Calculated properties

Formula & Symmetry & Method & HSE06 ionization potential [eV] & HSE06 electron affinity [eV] \\
\hline
HgMgGeS4 (001) & No. 82 & HSE06, with the vacuum from r2SCAN & 7.50 & 4.85 \\